Compound; Symmetry; Case; Method; Remark; Result
monoclinic HfO2; -; interstitial Rh atom, charge 0, spin 1/2, about C1 symmetry, nucleus: O with 3 Hf at 2.10 to 2.14 Å and 1 Rh at 2.22 Å, 2.22 Å from the atom with the most spin; DD-PBE0 on HSE06 geometries; this charge is never the stable one; "¹⁷O A_iso -50.3 MHz; ¹⁷O dipolar hyperfine coupling T (A∥ = a_iso + 2T) -9.51 MHz; integrated spin magnetization in the atom's Voronoi volume 0.058 electrons"
InGaZnO4; P2/m; W atom occupying an In lattice site, Ga and Zn ordered in rows, charge +1, spin 1, on the In site with 6 O at a mean 2.19 Å, about C2h symmetry, nucleus: O with 1 W at 2.02 Å, 1 Zn at 2.04 Å and 2 In at 2.19 to 2.25 Å, 2.02 Å from the atom with the most spin, mean of 4 alike; DD-PBE0 on HSE06 geometries; sensitive to the k-mesh; "¹⁷O A_iso -0.85 MHz; ¹⁷O dipolar hyperfine coupling T (A∥ = a_iso + 2T) -2.71 MHz; ¹⁷O nuclear quadrupole coupling e²Qq/h 0.66 MHz; integrated spin magnetization in the atom's Voronoi volume 0.049 electrons"
baddeleyite (ZrO2); -; N-Ti pair (N_O–Ti_Zr), charge 0, spin 1/2, on the O site with 3 Zr at a mean 2.09 Å, about C1 symmetry, nucleus: O with 3 Zr at 2.03 to 2.18 Å, 2.82 Å from the atom with the most spin; HSE; this charge is never the stable one; "¹⁷O A_iso -8.91 MHz; ¹⁷O dipolar hyperfine coupling T (A∥ = a_iso + 2T) -4.74 MHz; integrated spin magnetization in the atom's Voronoi volume 0.028 electrons; PAW-sphere s spin population of the atom 0.001 electrons; l = 1 component of the spin population in the atom's PAW sphere 0.023 electrons"
HfZrO4; Pc; W on Hf's site, polar orthorhombic phase, Hf and Zr in alternate (001) planes, charge +1, spin 1/2, about C1 symmetry, nucleus: O with 1 W at 2.03 Å, 1 Hf at 2.09 Å and 1 Zr at 2.20 Å, 2.03 Å from the atom with the most spin; r2SCAN on HSE06 geometries; in a test radical the isotropic part was over 25% off the all-electron value; "¹⁷O A_iso -2.03 MHz; ¹⁷O dipolar hyperfine coupling T (A∥ = a_iso + 2T) -3.50 MHz"
alpha-quartz SiO2; P3_221; C-Na pair (C_O–Na_i), charge 0, spin 1/2, about C1 symmetry, nucleus: O with 2 Si at 1.61 to 1.62 Å, 2.8 Å from the atom with the most spin; HSE; -; "¹⁷O A_iso -9.93 MHz; ¹⁷O dipolar hyperfine coupling T (A∥ = a_iso + 2T) -3.76 MHz; ¹⁷O nuclear quadrupole coupling e²Qq/h -5.22 MHz; η_Q 0.21; integrated spin magnetization in the atom's Voronoi volume 0.022 electrons; PAW-sphere s spin population of the atom 0.001 electrons"
α-quartz GeO2; -; Y atom occupying a Ge lattice site, charge +2, spin 3/2, about C1 symmetry, nucleus: O with 1 Ge at 1.71 Å and 1 Y at 1.98 Å, 2.96 Å from the atom with the most spin; HSE; "a lower, rearranged state exists; a state with opposed spins is lower; the ground state is unsure"; "¹⁷O A_iso -2.41 MHz; ¹⁷O dipolar hyperfine coupling T (A∥ = a_iso + 2T) -2.48 MHz; ¹⁷O nuclear quadrupole coupling e²Qq/h -4.94 MHz; η_Q 0.26; integrated spin magnetization in the atom's Voronoi volume 0.046 electrons; PAW-sphere s spin population of the atom 0.001 electrons"
C-type Y2O3; -; F-vacancy pair (F_O–V_Y), charge -1, spin 1/2, on the Y site with 6 O at a mean 2.28 Å, about C1 symmetry, nucleus: O with 4 Y at 2.26 to 2.32 Å, 2.79 Å from the atom with the most spin; DD-PBE0 on HSE06 geometries; this charge is never the stable one; "¹⁷O A_iso -6.39 MHz; ¹⁷O dipolar hyperfine coupling T (A∥ = a_iso + 2T) -6.98 MHz; ¹⁷O nuclear quadrupole coupling e²Qq/h -1.25 MHz; integrated spin magnetization in the atom's Voronoi volume 0.038 electrons"
α-Al2O3; R-3c; Hf-O pair (Hf_Al–O_i), charge +2, spin 1/2, about C1 symmetry, nucleus: O with 4 Al at 1.87 to 2.03 Å, 3.55 Å from the atom with the most spin; DD-PBE0 on HSE06 geometries; -; "¹⁷O A_iso -4.20 MHz; ¹⁷O dipolar hyperfine coupling T (A∥ = a_iso + 2T) -2.71 MHz; ¹⁷O nuclear quadrupole coupling e²Qq/h 2.28 MHz; integrated spin magnetization in the atom's Voronoi volume 0.014 electrons"
A-La2O3; -; Al-N pair (Al_La–N_O), charge 0, spin 1/2, on the O site with 6 La at a mean 2.73 Å, about Cs symmetry, nucleus: O with 1 Al at 1.80 Å and 3 La at 2.55 to 2.66 Å, 3.2 Å from the atom with the most spin, mean of 2 alike; DD-PBE0 on HSE06 geometries; this charge is never the stable one; "¹⁷O A_iso -4.30 MHz; ¹⁷O dipolar hyperfine coupling T (A∥ = a_iso + 2T) -3.00 MHz; ¹⁷O nuclear quadrupole coupling e²Qq/h -1.52 MHz; integrated spin magnetization in the atom's Voronoi volume 0.018 electrons"
antiferrodistortive SrTiO3; -; Au atom occupying a Ti lattice site, charge -2, spin 1/2, about C1 symmetry, nucleus: O with 1 Ti at 1.84 Å, 1 Au at 2.10 Å and 4 Sr at 2.59 to 2.97 Å, 2.1 Å from the atom with the most spin, mean of 4 alike; r2SCAN on HSE06 geometries; "this charge is never the stable one; some of the distortion may be the host's own; in a test radical the isotropic part was over 25% off the all-electron value"; "¹⁷O A_iso -79.3 MHz; ¹⁷O dipolar hyperfine coupling T (A∥ = a_iso + 2T) -14.4 MHz"
beta-Ga2O3; C2/m; Ca-Fe pair (Ca_Ga–Fe_Ga), charge +1, spin 3/2, on the Ga site with 6 O at a mean 2.00 Å and the Ga site with 6 O at a mean 2.00 Å, about C1 symmetry, nucleus: O with 1 Fe at 1.87 Å and 2 Ga at 1.89 to 1.93 Å, 1.87 Å from the atom with the most spin; PBEsol on HSE06 geometries; the ground state is unsure; "¹⁷O A_iso -4.37 MHz; ¹⁷O dipolar hyperfine coupling T (A∥ = a_iso + 2T) -5.42 MHz; ¹⁷O nuclear quadrupole coupling e²Qq/h 6.29 MHz; integrated spin magnetization in the atom's Voronoi volume 0.100 electrons"
MgO; -; Na-vacancy pair (Na_Mg–V_Mg), charge +1, spin 2, about C2v symmetry, nucleus: O with 6 Mg at 2.06 to 2.14 Å, 5.83 Å from the atom with the most spin, mean of 2 alike; DD-PBE0 on HSE06 geometries; -; "¹⁷O A_iso -0.63 MHz; ¹⁷O dipolar hyperfine coupling T (A∥ = a_iso + 2T) -1.29 MHz; ¹⁷O nuclear quadrupole coupling e²Qq/h -0.70 MHz; integrated spin magnetization in the atom's Voronoi volume 0.027 electrons"
HfSiO4; I4_1/amd; La atom occupying a Hf lattice site, charge +1, spin 1, about C1 symmetry, nucleus: O with 1 Si at 1.65 Å and 1 Hf at 2.09 Å, with the most spin, mean of 2 alike; PBEsol on HSE06 geometries; the defect's images may have set the spin's place; "¹⁷O A_iso -15.6 MHz; ¹⁷O dipolar hyperfine coupling T (A∥ = a_iso + 2T) -34.0 MHz; ¹⁷O nuclear quadrupole coupling e²Qq/h -6.19 MHz; integrated spin magnetization in the atom's Voronoi volume 0.426 electrons"
ZnO; -; Cu-S pair (Cu_Zn–S_O), charge +1, spin 1, about Cs symmetry, nucleus: O with 4 Zn at 1.95 to 1.98 Å, 5.39 Å from the atom with the most spin; HSE; -; "¹⁷O A_iso -2.40 MHz; ¹⁷O dipolar hyperfine coupling T (A∥ = a_iso + 2T) -1.60 MHz; ¹⁷O nuclear quadrupole coupling e²Qq/h -0.55 MHz; η_Q 0.03; integrated spin magnetization in the atom's Voronoi volume 0.018 electrons; PAW-sphere s spin population of the atom 0.001 electrons"
rutile TiO2; P42/mnm; Ru on Ti's site, charge -1, spin 1/2, about D2h symmetry, nucleus: O with 3 Ti at 1.93 to 2.01 Å, 4.08 Å from the atom with the most spin, mean of 8 alike; PBEsol on HSE06 geometries; -; "¹⁷O A_iso -0.25 MHz; ¹⁷O dipolar hyperfine coupling T (A∥ = a_iso + 2T) -0.51 MHz; ¹⁷O nuclear quadrupole coupling e²Qq/h 1.07 MHz; integrated spin magnetization in the atom's Voronoi volume 0.003 electrons"